r²SCAN+rVV10 predicts that a neutral vacant Se site (Va_Se) (site 4 of 5) in Zn₈S₃Se₅ (R3m, no. 160) (48-atom simulation cell, with respect to the elemental phases) (remark: doubtful: it includes the strain energy of another functional's geometry) has a formation energy of 4.1 eV.
N12 gives a neutral Mo-on-Ir antisite defect (Mo_Ir) (site 1 of 2) in Mo₃RuIrPt (Amm2, no. 38) (periodic cell with 36 atoms) a mean density of states in a window of roughly ±0.4 eV centred on E_F of 0.841 states/eV per atom.
r²SCAN predicts that Cd₂Hg₄S₃Se₃ (Cm, no. 8) has an E_f of -0.4 eV per atom.
LDA predicts that an As substitutional on P (As_P) (site 2 of 2) in P₂WO₈ (C2/m, no. 12) (1 out of 8) (remark: doubtful: it includes the strain energy of another functional's geometry) has a substitution energy of 4.3 eV.
HSE predicts that Sc₄NbCo₅ (P4/mmm, no. 123) has a mean density of states in a window of roughly ±0.2 eV centred on E_F of 0.368 states/eV per atom, an electron spin polarization in an energy window around E_F of 26.30 % and a largest local spin magnetic moment μ_spin of 1.671 Bohr magnetons.
MS0 gives the (100) surface of TaMo (C2/m) (4.0 Å film) a mean density of states in a window of roughly ±0.2 eV centred on E_F of 1.169 states/eV per atom.
HSE gives InGa₃AsSb₃ (Cm, no. 8) a calculated bandgap energy of 0.0 eV.
r²SCAN gives a neutral Al vacancy in Ga5AlN6 (Pmm2) (48-atom cell) a total spin moment m_s of the cell of 3 Bohr magnetons and a largest local spin magnetic moment μ_spin of 0.564 Bohr magnetons.
GGA-PBEsol predicts that a neutral vacant Si site (Va_Si) in LiTiIrSi (F4̄3m, no. 216) (64-atom simulation cell, with respect to the elemental phases) has a formation energy of 5.0 eV.
PET-MAD-S 1.6 (machine-learned potential) predicts that Sc₄Rh₂Ga (R3̄m, no. 166) has an E_f of -0.8 eV per atom.
r²SCAN predicts that a Ge substitutional on Al (Ge_Al) (9-fold site) in Ti₆Rh₇Al₁₆ (Fm3̄m, no. 225) (1 out of 16) has a mean density of states in a window of roughly ±0.4 eV centred on E_F of 0.470 states/eV per atom.
r²SCAN predicts that a film, in (100) orientation, of Ti₂In₅ (about 10 Å thick, with cadmium in place of the outermost indium) has an electron spin polarization in an energy window around E_F of 17.18 % and a largest local spin magnetic moment μ_spin of 1.255 Bohr magnetons.